DFT results

[PBEsol] trigonal In2Ga2PSb3 (P3m1): c44 = 21.14 GPa, Poisson's ratio (Hill) = 0.285, HV (empirical estimate) = 3.852 GPa, polycrystalline P-wave velocity = 3.949 km/s, isotropic aggregate VS = 2.165 km/s, θD^el = 233.4 K
[OFR2] Au2Cu (P4/nmm): DOS within ~0.2 eV of EF = 0.292 states/eV per atom
[PBEsol] orthorhombic Cd2HgS2Te (Imm2): softest optical mode frequency at q = 0 (negative if unstable) = 21.92 cm⁻¹, average lattice thermal conductivity at 300 K = 1.385 W m⁻¹ K⁻¹, isotopically pure lattice thermal conductivity κ_pure at 300 K, averaged over x, y and z = 1.398 W m⁻¹ K⁻¹
[BLYP] cubic Ba3MgO (Pm-3m): softest optical mode frequency at q = 0 (negative if unstable) = 54.58 cm⁻¹
[G0W0+BSE] trigonal Ba2H3Br (P-3m1), +3% shear, axes [11-20] and [1-100]: refractive index n at 589 nm with electron-hole interaction = 2.171
[LDA] BaPtO3 (Cmcm), on the lattice of SrPtO3: calculated electronic band gap = 0.67 eV
[MACE-MPA-0 (machine-learned potential)] trigonal ScY2LuO6 (P3m1): average volume per atom = 13.0 Å^3/atom
[LDA] trigonal Mg3Mn3Se4Te2 (P3m1) (remark: not the ground state): magnetization M = 1.25 μB/atom
[r2SCAN] orthorhombic VRh2Ag (Ama2): formation energy from the elements = -0.06 eV atom⁻¹
[HISS] tetragonal Rb2MgCl2Br2 (I4/mmm) (remark: without LO-TO splitting): ω_max(Γ) = 250 cm⁻¹
[PBEsol] rhombohedral LaFe2Ge (R-3m) (remark: doubtful: it relaxed to a cell whose proportions differ from the given one's by over 8%): DOS within ~0.4 eV of EF = 0.841 states/eV per atom, degree of spin polarisation around EF = -6.19 %, largest normal-mode wavenumber at the simulation cell's Brillouin-zone center = 309.8 cm⁻¹, highest spin magnetic moment among all atomic sites = 1.420 μ_B
[HSE06] LaNiSn2Ge (I4mm): DOS within ~0.2 eV of EF = 0.230 states/eV per atom
[r2SCAN] orthorhombic Mo2PdIr5 (Amm2): DOS within ~0.4 eV of EF = 0.710 states/eV per atom, largest normal-mode wavenumber at the simulation cell's Brillouin-zone center = 221.6 cm⁻¹, ΔH_mix relative to MoIr3 (P63/mmc) and MoPd3 (P63/mmc) = 44.30 meV/atom
[PBEsol] BaTiIrIn (F-43m) (remark: without LO-TO splitting): ω_max(Γ) = 169 cm⁻¹
[HSE06] orthorhombic CsPSSe2 (Immm): formation energy from the elements = -0.69 eV atom⁻¹
[PBEsol] MgLa2Ga3 (P4/mmm): formation energy from the elements = -0.45 eV atom⁻¹